First-principles data

Q: What does r2SCAN+rVV10 give for monoclinic KAlTe2 (space group C2/c)?
A: The net magnetic moment μ is 0.00 Bohr magnetons per atom.